Compound  Case  Functional  Remark  Result
monoclinic HfO2  In-F pair (In_Hf–F_O), charge -1, spin 1/2, on the O site with 3 Hf at a mean 2.08 Å, about C1 symmetry, nucleus: O with 3 Hf at 2.07 to 2.19 Å and 1 In at 2.41 Å, 2.41 Å from the atom with the most spin  DD-PBE0 on HSE06 geometries  this charge is never the stable one  isotropic ¹⁷O HFCC -77.1 MHz; electron–nuclear dipolar coupling constant T for ¹⁷O (A∥ = A_iso + 2T) -3.48 MHz; quadrupolar coupling constant χ of oxygen-17 -0.99 MHz; spin-up minus spin-down electron count in the atom's Voronoi cell 0.053 electrons
monoclinic ZrO2  substitutional Ru on the Zr site (Ru_Zr), charge -1, spin 1/2, about C1 symmetry, nucleus: O with 3 Zr at 2.14 to 2.26 Å and 1 Ru at 2.16 Å, 2.16 Å from the atom with the most spin  PBEsol on HSE06 geometries  -  isotropic ¹⁷O HFCC -8.88 MHz; electron–nuclear dipolar coupling constant T for ¹⁷O (A∥ = A_iso + 2T) -4.32 MHz; quadrupolar coupling constant χ of oxygen-17 -2.47 MHz; spin-up minus spin-down electron count in the atom's Voronoi cell 0.025 electrons
corundum (Al2O3)  Ni in an interstitial position (Ni_i), charge -1, spin 1/2, about C1 symmetry, nucleus: O with 4 Al at 1.79 to 2.15 Å, 2.72 Å from the atom with the most spin  HSE06  this charge is never the stable one  isotropic ¹⁷O HFCC -81.7 MHz; electron–nuclear dipolar coupling constant T for ¹⁷O (A∥ = A_iso + 2T) -3.56 MHz; quadrupolar coupling constant χ of oxygen-17 1.59 MHz; quadrupole asymmetry parameter 0.22; spin-up minus spin-down electron count in the atom's Voronoi cell 0.031 electrons; s-projected spin magnetization within the atom's PAW sphere 0.008 electrons